Simulation summary

compound  symmetry  system  theory  remark  result
Co4Pt3Ni (010)  Immm  t_film = 3.7 Å  GGA-PBEsol  -  density of states within about 0.2 eV of the Fermi level 1.299 states/eV per atom; spin polarisation near the Fermi level -67.31 %; largest spin moment on one atom 2.004 μB
Ti3Pd3Ge2Si (10-10)  P-62m  t_film = 17.0 Å  r²SCAN+D3(BJ)+SOC  doubtful: it includes the strain energy of another functional's geometry  surface energy 2.53 J/m²
InAl3P2Sb2 (11-20)  P3m1  t_film = 4.2 Å  GGA-PBEsol  -  ionization potential 5.50 eV
TiNb2Mo  Fm-3m  Sn at the Nb position (Sn_Nb), sublattice concentration 1/32  r²SCAN  -  substitution energy -0.88 eV
Hf3TiIn2Al2  I4mm  -  PET-OMAD-S (machine-learned potential)  -  bulk modulus 103 GPa
Zr8C4O3  C2/m  B at the C position (B_C) (site 3 of 3), sublattice concentration 1/8  r²SCAN  -  lattice constant a 9.304 Å; lattice constant b 9.355 Å; lattice constant c 6.583 Å; mean distance from the doped site to its 6 nearest neighbours 2.355 Å; change in volume per atom 0.797 %
Ti4ZnGa11  P4mm  Nb at the Ti position (Nb_Ti) (site 3 of 4), 12.5% Nb substitution  r²SCAN  -  density of states within about 0.4 eV of the Fermi level 0.281 states/eV per atom
MgZr2Mo (110)  P4/mmm  t_film = 7.2 Å  HSE12s  doubtful: it includes the strain energy of another functional's geometry  surface energy 1.83 J/m²
BaCuBi  I41md  (110) surface, 10.0 Å film  WC  -  ionization potential 3.14 eV
TiVO4  Pca21  Fe at the vanadium position (Fe_V), sublattice concentration 1/8  PBE0  doubtful: the cells may differ in a second way, such as a distortion that only some of them made, so their differences needn't come from the stated change  computed widest gap near the Fermi level 3.202 eV; computed gap between filled and empty levels 3.202 eV
Nb6TaMo4Ti  Immm  -  MACE-MPA-0 (machine-learned potential)  -  shear modulus (Hill average) 41.25 GPa; Young's modulus (Hill average) 116.2 GPa; highest zone-centre vibration of the computed cell 227.9 cm⁻¹; energy of mixing from Nb6Mo5Ti and Nb6Ta5Ti in the Immm structure 4.426 meV/atom; Poisson's ratio (Hill average) 0.409; longitudinal speed of sound in a polycrystal 5.316 km/s
Sc5GeSe5  C2/m  -  PET-OMat-S (machine-learned potential)  without LO-TO splitting  top optical phonon 250 cm⁻¹
Ga3AlNP3  R3m  -  r²SCAN  -  density of states within about 0.4 eV of the Fermi level 0.061 states/eV per atom
ordered Mg0.375Cd0.625Te  Pm  As at the Te position (As_Te) (site 4 of 8), sublattice concentration 1/16  DFT-LDA  doubtful: it includes the strain energy of another functional's geometry  substitution energy 1.62 eV
Ba5Se2S2Te  Cm  -  HSE  -  energy of formation -2.22 eV per atom
SrAuSbSe3 (010)  P21/m  t_film = 8.0 Å  HISS  -  computed smallest direct gap 1.840 eV
RuIn2BiO8  Cmmm  -  r²SCAN  -  lattice constant a 6.729 Å; lattice constant b 6.884 Å; lattice constant c 6.531 Å
LaBiAl2O6  R3  -  HSE  -  computed widest gap near the Fermi level 4.607 eV; computed gap between filled and empty levels 4.607 eV
Ta4WRu  P4/mmm  -  r²SCAN  -  volume 16.8 Å³ per atom
AuI  C2/m  neutral I vacancy, 32-atom cell  rVV10  -  mean outward shift of the defect site's first shell of neighbours -0.104 Å; largest shift of a host atom 0.862 Å
Ca2IrPd3Sn4  P-4m2  -  SOGGA  -  density of states within about 0.4 eV of the Fermi level 0.470 states/eV per atom
ordered K0.5Na0.5C (010)  Pnma  t_film = 10.9 Å  DFT-LDA  -  ionization potential 4.87 eV
Ta5Rh (010)  Cmmm  t_film = 6.8 Å  r²SCAN  -  mean distance to the nearest neighbour 2.736 Å; distance between the film's outermost nuclei 4.471 Å; shortest distance between two atoms 2.701 Å
CdHg2SeTe2  C2  Al at the Cd position (Al_Cd), sublattice concentration 1/4  GGA-PBEsol  -  substitution energy 0.38 eV